{"formula": "CH3CHCHC* dissociation to CH2CHCHC* + H* at the (111) surface of rhodium", "xc": "harmonic transition-state theory on RPBE//rev-vdW-DF2", "decadic logarithm of the forward rate coefficient in s⁻¹ at 200 °C": 7.5, "decadic logarithm of the forward rate coefficient in s⁻¹ at 300 °C": 8.4, "decadic logarithm of the forward rate coefficient in s⁻¹ at 400 °C": 9.0, "base-10 logarithm of the per-site reverse rate constant in s⁻¹ at 300 °C and unit coverages": 6.7}
{"formula": "the reaction CCHCHCHCC* → CHCHCHCC* + C* on Mo/N-terminated β-Mo2N(001)", "xc": "harmonic transition-state theory on RPBE//rev-vdW-DF2", "decadic logarithm of the forward rate coefficient in s⁻¹ at 200 °C": 1.0, "decadic logarithm of the forward rate coefficient in s⁻¹ at 300 °C": 3.0, "decadic logarithm of the forward rate coefficient in s⁻¹ at 400 °C": 4.4, "base-10 logarithm of the per-site reverse rate constant in s⁻¹ at 300 °C and unit coverages": -0.6}
{"formula": "the reaction Rh(Me-amd)(CO)2* → Rh(Me-amd)(CO)* + CO* on Si-terminated MnP-type RhSi(011) (axes b < a < c)", "case": "Me-amd: N,N'-dimethylacetamidinate", "xc": "harmonic transition-state theory on RPBE//rev-vdW-DF2", "remark": "the saddle has no imaginary mode on a rigid slab", "decadic logarithm of the forward rate coefficient in s⁻¹ at 200 °C": 4.8, "decadic logarithm of the forward rate coefficient in s⁻¹ at 300 °C": 6.2, "decadic logarithm of the forward rate coefficient in s⁻¹ at 400 °C": 7.2, "base-10 logarithm of the per-site reverse rate constant in s⁻¹ at 300 °C and unit coverages": 4.9, "log10 of the reaction probability per gas-surface collision at 300 °C": -0.4}
{"formula": "splitting of chemisorbed AlH3Cl into adsorbed AlH3 and a chlorine adatom on Al-terminated Al3Ti(110)", "xc": "harmonic transition-state theory on rev-vdW-DF2", "remark": "this method missed its lab check on barriers", "decadic logarithm of the forward rate coefficient in s⁻¹ at 200 °C": 9.0, "decadic logarithm of the forward rate coefficient in s⁻¹ at 300 °C": 9.6, "decadic logarithm of the forward rate coefficient in s⁻¹ at 400 °C": 10.1, "base-10 logarithm of the per-site reverse rate constant in s⁻¹ at 300 °C and unit coverages": 11.0}